{"compound": "α-cristobalite SiO2(101) with 4.9 single silanols per nm²", "system": "band of the antisymmetric Hf-Cl stretch of Cl bonded to Hf (one mode per cell) at the reacting site after the step Sn-O-H* + HfCl4 → Sn-O-HfCl3* + HCl (earlier: SnCl4 binds at O-H and loses Cl as HCl, then H2O replaces the grafted group's Cl with OH, releasing HCl (three times)), 1.6 nm² cell", "method": "DFT (PBEsol)", "remark": "not checked against measurements; the product may have lower forms; less sure, as it couples to atoms that were held; rough, from few k-points", "sum of the two in-plane components of the infrared intensity per cell [km/mol]": 83}